According to DFT-PBEsol, Al<sub>3</sub>In<sub>5</sub>P<sub>2</sub>As<sub>2</sub>Sb<sub>4</sub> (Cm) has an enthalpy of mixing ΔH<sub>mix</sub> from the Pm end members In<sub>4</sub>PAsSb<sub>2</sub> and Al<sub>4</sub>PAsSb<sub>2</sub> of 19.17 meV atom⁻¹.